Calculated properties

[HISS+SOC] TiTa3NbC4 (space group Cm) (remark: doubtful: it includes the strain energy of another functional's geometry): energy of mixing from TiNb4C4 and TiTa4C4 in the I4/m structure = -1.401 meV/atom